Calculated properties

NaPbPdO4 in C2/c by r2SCAN -> minimum palladium–oxygen bond distance d<sub>min</sub> 2.03 Å, minimum lead–oxygen bond distance d<sub>min</sub> 2.16 Å, minimum sodium–oxygen bond distance d<sub>min</sub> 2.23 Å
Sr<sub>8</sub>Sb<sub>5</sub>At in I-4, No. 82 by r2SCAN+rVV10 -> minimum strontium–antimony bond distance d<sub>min</sub> 3.26 Å, minimum strontium–astatine bond distance d<sub>min</sub> 3.50 Å
HfVPt<sub>6</sub> in P4/mmm, No. 123 by r2SCAN -> distance between nearest platinum atoms 2.77 Å, minimum vanadium–platinum bond distance d<sub>min</sub> 2.77 Å, minimum hafnium–platinum bond distance d<sub>min</sub> 2.80 Å
Sc<sub>4</sub>C<sub>2</sub>AsS in P-6m2, No. 187 by r2SCAN -> minimum scandium–carbon bond distance d<sub>min</sub> 2.32 Å, minimum scandium–sulfur bond distance d<sub>min</sub> 2.65 Å, minimum scandium–arsenic bond distance d<sub>min</sub> 2.84 Å
NH4NaS in R-3m by r2SCAN+rVV10 -> minimum nitrogen–hydrogen bond distance d<sub>min</sub> 1.04 Å, minimum hydrogen–sulfur bond distance d<sub>min</sub> 2.12 Å, minimum sodium–sulfur bond distance d<sub>min</sub> 2.77 Å
Mn in I4/mmm by r2SCAN -> distance between nearest manganese atoms 2.69 Å
C<sub>8</sub>H<sub>10</sub>N<sub>2</sub>OS in P-1, No. 2 by r2SCAN+rVV10 -> minimum hydrogen–nitrogen bond distance d<sub>min</sub> 1.01 Å, minimum carbon–hydrogen bond distance d<sub>min</sub> 1.08 Å, minimum carbon–nitrogen bond distance d<sub>min</sub> 1.33 Å, minimum carbon–oxygen bond distance d<sub>min</sub> 1.36 Å, distance between nearest carbon atoms 1.38 Å, minimum carbon–sulfur bond distance d<sub>min</sub> 1.71 Å
BaSr4Al9 in R-3m by r2SCAN -> distance between nearest aluminum atoms 2.69 Å, minimum strontium–aluminum bond distance d<sub>min</sub> 3.35 Å, minimum barium–aluminum bond distance d<sub>min</sub> 3.76 Å
Sr<sub>4</sub>PdSn in C2/c, No. 15 by r2SCAN -> minimum strontium–palladium bond distance d<sub>min</sub> 3.13 Å, minimum strontium–tin bond distance d<sub>min</sub> 3.42 Å
Sc<sub>2</sub>ZrFeCu<sub>2</sub>Al<sub>3</sub> in Amm2, No. 38 by r2SCAN -> minimum copper–aluminum bond distance d<sub>min</sub> 2.49 Å, minimum iron–aluminum bond distance d<sub>min</sub> 2.54 Å, minimum scandium–iron bond distance d<sub>min</sub> 2.70 Å, minimum zirconium–iron bond distance d<sub>min</sub> 2.71 Å
K<sub>2</sub>TeSe in Pnma, No. 62 by r2SCAN+rVV10 -> minimum tellurium–selenium bond distance d<sub>min</sub> 2.88 Å, minimum potassium–selenium bond distance d<sub>min</sub> 3.25 Å
Hf2FeCo in P4/mmm by r2SCAN -> minimum hafnium–iron bond distance d<sub>min</sub> 2.72 Å, minimum hafnium–cobalt bond distance d<sub>min</sub> 2.74 Å
Mn<sub>3</sub>Ni<sub>12</sub>Sb in P4/mmm, No. 123 by r2SCAN -> minimum manganese–nickel bond distance d<sub>min</sub> 2.49 Å, distance between nearest nickel atoms 2.49 Å, minimum nickel–antimony bond distance d<sub>min</sub> 2.55 Å
LaScNi<sub>2</sub>Ga<sub>2</sub> in P-3m1, No. 164 by r2SCAN -> minimum nickel–gallium bond distance d<sub>min</sub> 2.47 Å, minimum scandium–nickel bond distance d<sub>min</sub> 2.79 Å, minimum lanthanum–gallium bond distance d<sub>min</sub> 3.26 Å
LaRuSn<sub>2</sub> in P2<sub>1</sub>/m, No. 11 by r2SCAN -> minimum ruthenium–tin bond distance d<sub>min</sub> 2.56 Å, minimum lanthanum–ruthenium bond distance d<sub>min</sub> 3.36 Å
MgRhCuAu in F-43m, No. 216 by r2SCAN -> minimum magnesium–gold bond distance d<sub>min</sub> 2.66 Å, minimum magnesium–rhodium bond distance d<sub>min</sub> 2.66 Å, minimum rhodium–copper bond distance d<sub>min</sub> 2.66 Å